formula & symmetry & case & method & result \\
\hline
Cr$_{7}$Se$_{8}$ & C2/m & Te dopant on a Se site (site 1 of 3), 1 in every 16 substituted & HSE06 & net spin magnetic moment per cell 7.157 μ_B; largest atomic spin magnetic moment 3.559 μ_B \\
Mg$_{5}$Al$_{9}$ & R-3m & Pb dopant on an Al site (site 1 of 3), 1 in every 36 substituted & r2SCAN+SOC & electronic density of states near the Fermi level (within about 0.4 eV) 0.388 states/eV per atom \\
RuCo$_{3}$Ni$_{3}$ & R3m & - & SevenNet-0 (machine-learned potential) & C$_{44}$ 56.48 GPa; Poisson's ratio (Hill) 0.371; isotropic aggregate V$_{P}$ 5.772 km/s; transverse elastic wave velocity in the polycrystal 2.614 km/s; Debye temperature derived from elastic moduli 389.8 K \\
FeCo$_{2}$PdNi$_{4}$ & Pmmm & - & r2SCAN-L & magnetic moment per atom 1.2 Bohr magnetons per atom \\